Computed values

Crystal  Space group  Case  Functional  Remark  Surface energy per unit area [J/m^2]
Mg2TlSn2As5  P1  (011) surface  r²SCAN  may be polar  0.7
monoclinic lanthanum ruthenium vanadium oxide (La2RuVO6)  P21/c  (11-2)-oriented surface  r²SCAN  -  1.4
rhombohedral Y3Ni3Ir intermetallic  R-3  (10-11)-oriented surface, without spin polarization  r²SCAN  perhaps lowered by a distortion  1.3
trigonal vanadium gallium silicide (V3GaSi5)  P3121  (11-20)-oriented surface  r²SCAN  -  2.2
monoclinic Cu3Ga3Al2(NH3)2Se9(100)  C2  -  r²SCAN+rVV10  -  0.2
monoclinic neodymium thorium ruthenium oxide (Nd7ThRu8O24)  Pm  (110)-oriented surface  r²SCAN  -  1.5
trigonal platinum molybdenum sulfide (PtMo12S24)  P3m1  (0001)-oriented surface  r²SCAN+rVV10  -  0.2
NaYSiO4  Pnma  (001) surface  r²SCAN  may be polar  1.4